Calculated properties

1. Rh(MeCp)(chd) adsorbed on Rh(211) precovered with 7.9 O per nm², 1.78 nm² cell, chd: 1,3-cyclohexadiene: r2SCAN+rVV10//rev-vdW-DF2 (remark: the same calculation in rev-vdW-DF2 missed its lab check on clean surfaces; the layer rearranges into a higher form than its reference, and a lower one may exist; an adsorbate's ring lies on the surface, and has nearly left its metal; the slab's lower magnetic state isn't used) energy of adsorption (negative = exothermic) -1.67 eV
2. the reaction CH3CH2OH* → CH3CHOH* + H* on Ru(0001) precovered with 1.9 chd per nm², 1.59 nm² cell, chd: 1,3-cyclohexadiene: harmonic transition-state theory on optB88-vdW//rev-vdW-DF2 (remark: the same calculation in rev-vdW-DF2 missed its lab check on clean surfaces' barriers) log10 of the forward rate constant in s⁻¹ at 200 °C 4.9, log10 of the forward rate constant in s⁻¹ at 300 °C 6.2, log10 of the forward rate constant in s⁻¹ at 400 °C 7.1, log10 of the reverse rate constant in s⁻¹ at 300 °C, per site at unit coverages 5.4
3. amorphous Al2O3 with 7.2 F per nm², I atom (bonded to Si, and to Al of the surface) of intact adsorbed SiH2I2, coverage 0.90 per nm²: r2SCAN ΔSCF on r2SCAN+rVV10 geometries (remark: its lab check passed, but had no case like this; one small patch, and a learned potential made the glass; the surface is metastable, as it has a lower form) binding energy Eb of the iodine 3d5/2 level with respect to the vacuum level of the surface without adsorbates (calibrated to one measured line) 627.10 eV
4. amorphous 2:1:3 indium-gallium-zinc oxide, O atom (bonded to 4 Zn; 3.62 Å from the defect) at interstitial H (charge -1; as a hydroxyl; nearest metals Zn at 2.1 Å, Zn at 2.3 Å, Zn at 2.4 Å, In at 2.5 Å and In at 2.7 Å): HSE06 on r2SCAN geometries (remark: such values missed their lab check; a learned potential made the glass; the structure isn't a minimum in HSE06; metals trap two of the electrons, and in HSE06 such forms are almost never as stable as charge +1; includes a lasting rearrangement of the glass) oxygen-17 quadrupolar coupling C_Q 3.10 MHz